Calculated properties

r²SCAN gives ZrNbC<sub>2</sub> (R-3m, #166) (spin-orbit: if heavy) a r2SCAN logarithmically averaged phonon energy ħω_log, with the spin-orbit coupling correction if any of 32.3 meV, a clean-limit London penetration depth of 44 nm, an intrinsic coherence length ξ<sub>0</sub> (r²SCAN, SOC-corrected where applicable) of 91 nm, a spread of the SC gap Δ(k) over the FS (r2SCAN, incl. any SOC correction) of 33 % and a λ × mean-squared phonon energy from r2SCAN (SOC correction included, if any) of 1278 meV².

r2SCAN+rVV10 gives Mo2TcSe3I (No. 2) a theoretical lowest direct bandgap of 1.10 eV.

AMSET without the carriers' screening of phonons (r2SCAN's bands fitted to HSE06's, with spin-orbit coupling) gives InSe2 (C2/m) a POP share of the total electron scattering rate at 600 K (pure crystal) of 96 %, a thermoelectric power factor (PF) anisotropy ratio, best/worst axis, with electron doping optimised for the best axis (AMSET, T = 600 K) of 2.1, a (S²σ)_max along the best-performing axis (n-type, T = 600 K, AMSET) of 9.3 μW/(cm K²), an electrical conductivity at an electron concentration of 10¹⁹ cm⁻³ and 600 K (AMSET) of 136 S/cm and an AMSET carrier mobility at an n-type doping level of 10¹⁹ cm⁻³ and T = 600 K of 85 cm²/(V s).

r2SCAN+rVV10 predicts that AgCd<sub>2</sub>GaTe<sub>4</sub> (Cm, #8) has a bulk elastic modulus of 42 GPa.

perturbation theory (r2SCAN) gives KInTe2 (I4/mcm) an ion-clamped dielectric constant passed to AMSET of 6.8.

r²SCAN gives Cu2GeTe2S (Imm2) a bulk elastic modulus of 61 GPa.

r²SCAN gives CaTi<sub>2</sub>SnO<sub>6</sub> (Amm2, #38) a longitudinal sound velocity along the fastest direction of 7.56 km/s and a minimum sound velocity over all directions of 2.45 km/s.

r²SCAN gives the (061) surface plane of Hf<sub>2</sub>CuGe<sub>4</sub> (Cmcm, #63) a specific surface energy of 1.35 J m-2.

r²SCAN predicts that the (011) surface plane of RbSr<sub>2</sub>BiO<sub>5</sub> (Immm, #71) has a specific surface energy of 0.67 J m-2.

r²SCAN gives CoTa<sub>6</sub>C<sub>3</sub>S<sub>6</sub> (C2/m, #12) a ρ of 9.50 g/cm^3, a formation energy ΔE<sub>cp</sub> relative to the most competing phases of 19 meV per atom, a crystal binding energy relative to isolated atoms of 6.80 eV per atom and a density of states at the Fermi energy of 0.26 per eV per atom.

r²SCAN gives Cu<sub>2</sub>TcBr<sub>6</sub> (P2<sub>1</sub>/c, #14) (temperature: 300) a τ<sub>4ph</sub>⁻¹/τ<sub>tot</sub>⁻¹ for heat-carrying modes (r2SCAN-BTE, T = 300 K) of 19.0 % and a phonon mean-free-path at a normalised accumulated thermal conductivity of 0.5 at 300 K (Peierls–Boltzmann equation, r²SCAN) of 33.2 nm.

phonons alone in PBEsol, with the spins held in order, at 300 K predicts that TlCr<sub>2</sub>Te<sub>4</sub> (R-3m, #166) has a phonon-limited electron mean free path at 300 K of 6.24 nm and a resistivity due to electron-phonon scattering at 300 K of 94.51 μΩ cm.